Task: estimate the HSE06+D3 result for C10H4O2S4 (P-1).
Answer: computed smallest direct gap 1.991 eV and harmonic mean of the directional hole effective masses 3.896 m_e

Task: estimate the EAM (force field) result for Ni₈Pt₃Fe (P2/m).
Answer: wavenumber of the lowest-lying optical phonon at the Brillouin zone centre (negative if imaginary) 62.02 cm⁻¹